First-principles data

Formula; Space group; System; Method; Remark; Result
rhombohedral ZnPdSr2; No. 160; neutral zinc antisite on the palladium site, pure-element reservoirs, 28-atom supercell; r²SCAN+D3(BJ)-ATM; -; energy of formation 1.13 eV
monoclinic In3Pd2Sr2; No. 12; (001) surface plane, 20.9 Å thin film; rMS-RPBEl; -; workfunction 3.44 eV
monoclinic Zr5NO2; No. 15; -; DFT-PBEsol; -; atomic volume 14.6 A^3/atom
tetragonal Ni2Ir; No. 139; (001) surface plane, 15.4 Å thin film; r²SCAN+rVV10; doubtful: it includes the strain energy of another functional's geometry; surface energy γ 2.70 J/m2
cubic Sc4C3; No. 220; lanthanum substituting for scandium, 1/16 substitution; DFT-r2SCAN; -; "a 7.325 Å; mean dopant–neighbour distance over the 3 closest atoms 2.489 Å; volumetric strain based on volume per atom 4.472 %"
monoclinic Cd2CaCs2S4; No. 12; (010) surface plane, 4.2 Å thin film; DFT-PBEsol; -; surface energy γ 0.48 J/m2
monoclinic SnCdGe2O6; No. 15; (001) surface plane, 10.5 Å thin film; SG4; -; ionization potential (IP) 5.48 eV
trigonal Cu4Sr3As4; No. 164; barium substituting for strontium (site 2 of 2), 1/9 substitution; DFT-r2SCAN; -; ΔE_sub 0.26 eV
monoclinic Rb2P2MnS6; No. 14; -; DFT (LDA); -; largest local magnetic moment (spin contribution) 4.673 μB
tetragonal CuCoCaGe2; No. 119; neutral germanium antisite on the cobalt site, pure-element reservoirs, 25-atom supercell; vdW-DF-cx; doubtful: it includes the strain energy of another functional's geometry; energy of formation 0.40 eV
rhombohedral InYSe2; No. 160; neutral indium antisite on the selenium site (3-fold site), 28 atoms per supercell; AM05; doubtful: the moment doesn't fit the electron count, so bands are partly filled on this k-mesh; "net spin magnetisation per cell 0.558 μB; largest local magnetic moment (spin contribution) 0.045 μB"
orthorhombic Al2GaPSb2; No. 44; (100) surface plane, 4.2 Å thin film; DFT-r2SCAN; -; electron affinity (EA) 3.64 eV
tetragonal AlGaBaSe4; No. 125; -; DFT-r2SCAN; -; "elastic stiffness constant C44 16.58 GPa; ν_H 0.257; polycrystalline longitudinal sound velocity 3.443 km/s; v_t (polycrystal) 1.970 km/s; θ_D^el 211.3 K"
monoclinic BaCs2I4; No. 12; -; DFT-HSE06; -; theoretical E_g (direct) 4.580 eV
tetragonal Zn2GeO4; No. 141; bismuth substituting for germanium, 1/4 substitution; vdW-DF2; -; theoretical HOMO-LUMO gap 0.000 eV
tetragonal ZnNb4Ti4; No. 139; neutral zinc antisite on the niobium site, pure-element reservoirs, 27-atom supercell; DFT-PBEsol; -; energy of formation 0.02 eV
Pd5SnTe2; -; neutral Pd vacancy (10-fold site) in a sheet, 32-atom cell; DFT-HSE06; doubtful; workfunction 4.74 eV
cubic VCsF3; -; neutral fluorine self-interstitial, pure-element reservoirs, 30-atom supercell; r²SCAN+rVV10; -; energy of formation -1.25 eV
tetragonal Zn4Ir2Ca; No. 139; -; PET-OMAD-S (machine-learned potential); without LO-TO splitting; highest-frequency Γ mode without LO–TO splitting 269 cm^-1
rhombohedral FeYGe2; No. 166; neutral vacancy on the yttrium sublattice, 32 atoms per supercell; DFT-r2SCAN; "not the ground state; doubtful"; net spin magnetisation per cell 18.02 μB
monoclinic BiSc3Se6; No. 11; -; DFT-r2SCAN; -; "D_calc 5.601 g/cc; mean nearest-neighbor separation 2.728 Å; a 11.34 Å; length of lattice vector b 3.981 Å; c lattice constant 11.41 Å; conventional unit-cell parameter β 109.8 °"
rhombohedral AlZn4; No. 166; (10-11) surface plane, 9.6 Å thin film; DFT-HSE06; doubtful; DOS within ~0.2 eV of E_F 0.264 states/eV per atom
Au7Bi; Fm-3m; Sb substituting for Bi, 1 in 4; DFT-HSE06; -; ΔE_sub -0.20 eV
tetragonal TaHfC2; No. 129; (100) surface plane, 4.8 Å thin film; HSE12s; -; workfunction 3.80 eV